compound & space group & case & experimental value & functional & result \\
\hline
trigonal Bi$_2$Te$_3$ & P-3m1, no. 164 & +2% (0001) biaxial strain & unstrained Bi2Te3 (R-3m): smallest direct gap = 0.18 eV, hole mass = 0.21 m_e (300 K) & HSE06+D3 & calculated minimum vertical band gap 0.949 eV; harmonic average of the effective mass of holes over crystal directions 0.407 m_e; elastic strain energy 5.796 meV/atom; average in-plane stress (tensile positive) 1.281 GPa \\
monoclinic C$_6$H$_8$Cl$_2$N$_2$Ni & P2/c, no. 13 & under an applied pressure of 4.5 GPa & - & B3LYP & calculated minimum vertical band gap 3.681 eV \\
tetragonal Si$_3$ZrO$_8$ & P-42m, no. 111 & - & - & HSE06 & calculated minimum vertical band gap 5.873 eV \\
rhombohedral ScNaS$_2$ & R-3m, no. 166 & +3% axial strain along [11-20] at fixed cross-section & - & HSE06 & calculated minimum vertical band gap 3.516 eV \\
rhombohedral In$_3$ScS$_6$ & R-3, no. 148 & - & - & M06 & calculated minimum vertical band gap 2.637 eV \\
tetragonal GaIn$_2$BN$_4$ & I-42m, no. 121 & - & - & HSE06 & calculated minimum vertical band gap 1.720 eV \\
monoclinic Ga$_4$CdP$_4$Se & Cm, no. 8 & - & - & HSE06 & calculated minimum vertical band gap 2.134 eV; harmonic average of the effective mass of holes over crystal directions 0.255 m_e \\
monoclinic NbTaScYO$_8$ & P2, no. 3 & +3% axial strain along [100] at fixed cross-section & - & PBEsol & calculated minimum vertical band gap 3.790 eV \\
monoclinic TiZrHfSe$_6$ & Cm, no. 8 & - & - & HSE06+D3 & calculated minimum vertical band gap 0.882 eV \\
delafossite AgLuO$_2$ & - & - & - & r²SCAN+D3(BJ) & calculated minimum vertical band gap 3.348 eV \\
rhombohedral ordered Hf$_{0.2}$Zr$_{0.4}$Ti$_{0.4}$O$_2$ & R3m, no. 160 & - & - & HSE06 & calculated minimum vertical band gap 3.327 eV \\
PbCd4Te5 & R3m & - & - & HSE06 & calculated minimum vertical band gap 1.639 eV \\
triclinic C$_{22}$H$_{19}$NOSe & P1, no. 1 & under an applied pressure of 3 GPa & - & HSE06+D3(BJ) & calculated minimum vertical band gap 3.024 eV \\
Ag2HfSeO6 & R3 & - & - & r²SCANh & calculated minimum vertical band gap 1.743 eV; median optical transition energy 8.896 eV \\
orthorhombic Al$_3$Ga$_4$N$_2$As$_5$ & Imm2, no. 44 & - & - & PBE0 & calculated minimum vertical band gap 1.222 eV \\
Ca4P2HBr & R-3m & - & - & DD-r²SCANH & calculated minimum vertical band gap 2.954 eV \\
rhombohedral BiInRb$_2$Cl$_6$ & R3, no. 146 & lattice parameters set to K$_2$InBiCl$_6$ values & - & PBEsol & calculated minimum vertical band gap 1.509 eV \\
Sr₃Mg₃SeTeS₄ & C2 & - & - & HSE06 & calculated minimum vertical band gap 2.920 eV \\
orthorhombic SnPdS & Pca2$_1$, no. 29 & - & - & HSE03 & calculated minimum vertical band gap 0.519 eV \\
trigonal GaHgCsF$_6$ & P312, no. 149 & applied [11-20]–[1-100] shear of +1.5% & - & SCAN0 & calculated minimum vertical band gap 6.227 eV \\
tetragonal Rb$_2$GeBr$_2$I$_2$ & I4/mmm, no. 139 & - & - & LDA (VWN) & calculated minimum vertical band gap 1.229 eV \\
orthorhombic ordered Ba$_{0.25}$Sr$_{0.5}$Ca$_{0.25}$S & Cmmm, no. 65 & -2% (001) biaxial strain & - & PBEsol & calculated minimum vertical band gap 1.978 eV \\
trigonal ordered Ga$_{0.625}$Al$_{0.375}$Te$_{0.375}$Se$_{0.625}$ & P3m1, no. 156 & - & - & GLLB-SC & calculated minimum vertical band gap 1.007 eV \\
orthorhombic Si$_2$CP$_4$ & Aea2, no. 41 & - & - & rMS-RPBEl & calculated minimum vertical band gap 0.877 eV \\